First-principles data

Task: estimate the r²SCAN+rVV10 result for DyPSe3S (P-1).
Answer: ΔH_f -1.04 eV/atom

Q: What does DFT-HSE06 give for the (110) face of BaZrO₃ (BZO) (I4/mcm, no. 140) (top layer ZrO₂, then BaO, from the bulk band edges)?
A: The ionization potential (IP) is 6.30 eV.